{"formula": "Zn2TeS", "sg": "Cm", "xc": "r2SCAN+rVV10", "ρ_calc [g/cc]": 5.15, "energy relative to competing phases [meV/atom]": 48, "cohesive energy (E_coh) [eV/atom]": 2.94}
{"formula": "ZnInGeAs3", "sg": "Cm", "case": "(010) surface", "xc": "r2SCAN meta-GGA", "remark": "on (010), with the saddle 0.14 eV below the gas", "activation barrier E_a for dissociative adsorption of NH3(g) calculated with the r2SCAN functional [eV]": 0.00}
{"formula": "monoclinic ZrHfO (011) surface", "sg": "P2_1/c, #14", "xc": "r2SCAN meta-GGA", "r2SCAN molecular adsorption energy of N2 [eV]": -3.18}
{"formula": "tetragonal TiPbO3", "sg": "P4mm, #99", "xc": "HSEsol", "magnetic moment per atom [μ_B/atom]": 0.0}
{"formula": "CeHf3O8", "sg": "P-1", "case": "(-112) surface", "xc": "r2SCAN meta-GGA", "surface energy γ [J/m^2]": 1.2}
{"formula": "monoclinic La16Mo7O48Se", "sg": "Cm, #8", "xc": "HSE06 hybrid DFT", "magnetic moment per atom [μ_B/atom]": 0.0}
{"formula": "tetragonal Ga2GeTe4", "sg": "I-4, #82", "case": "start: r²SCAN", "xc": "GW (G₀W₀@r2SCAN)", "computed E_gap [eV]": 0.7}
{"formula": "AlTi2O5", "sg": "Cmcm", "case": "(110) surface", "xc": "r2SCAN meta-GGA", "surface energy γ [J/m^2]": 0.9}
{"formula": "CaLa5Sn3", "sg": "P63/mcm", "xc": "r2SCAN meta-GGA", "shear modulus [GPa]": 25, "Young modulus [GPa]": 63}
{"formula": "monoclinic HfTeO5", "sg": "P2_1/c, #14", "xc": "G₀W₀@r2SCAN (with r2SCAN's spin-orbit coupling added)", "computed direct QP gap (G₀W₀+SOC) [eV]": 4.73, "computed E_g,dir − E_g (G0W0+SOC) [eV]": 0.00}
{"formula": "monoclinic Cd2HgO3", "sg": "C2/m, #12", "xc": "DD-RSH-CAM with spin-orbit coupling", "computed E_gap [eV]": 2.1}
{"formula": "orthorhombic InRhSb (111) surface", "sg": "Cmce, #64", "xc": "RPBE", "E_ad of H using RPBE [eV]": -0.15, "OH adsorption energy (RPBE) [eV]": 0.11, "H adsorption energy minus OH adsorption energy (RPBE) [eV]": -0.25}
{"formula": "monoclinic ordered Ba0.875Ca0.125O2", "sg": "Cm, #8", "xc": "PBE0", "ρ_calc [g/cc]": 5.33, "energy relative to competing phases [meV/atom]": 26}
{"formula": "monoclinic Sn2Au3Ca (001) surface", "sg": "C2/m, #12", "xc": "r2SCAN meta-GGA", "surface energy γ [J/m^2]": 0.6}
{"formula": "triclinic Al2Fe3Si3", "sg": "P-1, #2", "case": "interstitial nitrogen (N_i)", "xc": "a hydrogen-like model (on r2SCAN's band mass)", "remark": "a hydrogen-like estimate", "acceptor transition level relative to the valence band maximum [eV]": 0.00, "deepest defect level measured from the nearest band edge [eV]": 0.00}
{"formula": "hexagonal Zn2GeON2", "sg": "P6_3mc, #186", "xc": "HSE06 hybrid DFT", "computed E_gap [eV]": 3.0}
{"formula": "cubic Co7Sc4Ge6", "sg": "Im-3m, #229", "xc": "r2SCAN meta-GGA", "maximum local magnetic moment [Bohr magnetons]": 0.88, "magnetisation μ_0M [T]": 0.00, "Fermi-level spin polarization magnitude [%]": 0.00}
{"formula": "pyroxene-type GaBiO3", "xc": "G₀W₀@r2SCAN", "computed QP gap at the G0W0 level [eV]": 3.49}
{"formula": "As2Se2S", "sg": "C2/m", "case": "interstitial Al", "xc": "r2SCAN+rVV10, against HSE06's band edges", "deepest defect level measured from the nearest band edge [eV]": 0.53}
{"formula": "keutschite (Cu2AgAsS4)", "case": "(001) surface plane", "xc": "r2SCAN meta-GGA", "surface energy γ [J/m^2]": 0.4}
{"formula": "orthorhombic CuCaAs2", "sg": "Pnma, #62", "xc": "r2SCAN meta-GGA", "V/N [Å³/atom]": 20}
{"formula": "fayalite (Fe2SiO4)", "xc": "r2SCAN+U", "computed E_gap [eV]": 2.5}
{"formula": "BaZn2O3", "sg": "Immm", "xc": "HSE06 hybrid DFT", "computed E_gap [eV]": 3.2}
{"formula": "orthorhombic SnGd3O", "sg": "Pnma, #62", "xc": "r2SCAN meta-GGA", "magnetic moment per atom [μ_B/atom]": 4.8}
{"formula": "tetragonal Zr2Sr3O7", "sg": "I4/mmm, #139", "case": "start: r²SCAN", "xc": "GW (G₀W₀@r2SCAN)", "computed E_gap [eV]": 5.5}
{"formula": "Y4O4S3", "sg": "Amm2", "xc": "r2SCAN meta-GGA", "formation energy per atom [eV/atom]": -3.2}
{"formula": "orthorhombic Ni2LaAsN", "sg": "Cmcm, #63", "xc": "r2SCAN meta-GGA", "compression modulus [GPa]": 148}
{"formula": "cubic Sb5Se8", "sg": "F-43m, #216", "xc": "r2SCAN+rVV10", "compression modulus [GPa]": 32}
{"formula": "monoclinic In5Cu2Ti4 (001) surface", "sg": "P2/m, #10", "xc": "r2SCAN meta-GGA", "vacuum work function [eV]": 4.2}
{"formula": "monoclinic Sn4Ag3Se8", "sg": "C2/m, #12", "xc": "r2SCAN meta-GGA", "ρ_calc [g/cc]": 6.47, "energy relative to competing phases [meV/atom]": 34, "cohesive energy (E_coh) [eV/atom]": 3.11, "electronic density of states at the Fermi level N(E_F) [per eV per atom]": 0.36}
{"formula": "monoclinic PrLiO2", "sg": "P2_1/c, #14", "xc": "r2SCAN meta-GGA", "remark": "4f moments left out", "magnetic moment per atom [μ_B/atom]": 0.0}
{"formula": "L10 CdPt", "xc": "r2SCAN meta-GGA", "ρ_calc [g/cc]": 15.00, "energy relative to competing phases [meV/atom]": -56, "cohesive energy (E_coh) [eV/atom]": 3.78, "electronic density of states at the Fermi level N(E_F) [per eV per atom]": 0.26}